Within r²SCAN+rVV10, a 5-atom W cluster on hydroxylated monoclinic HfO2(-111), with 2.3 terminal OH and 2.3 bridging OH per nm² (lowest flat-lying form) (remark: the flat form isn't level) is found to have a r_min(W-W) within the cluster of 2.29 angstrom, a nearest-neighbor distance to a surface O atom of 2.09 angstrom, a Q_Bader of the cluster of 0.96 e, a net Hirshfeld spin moment of the cluster of 1.7 μ_B and an E_adh (vs. isolated cluster at its as-adsorbed geometry, positive if bound) of 8.07 eV.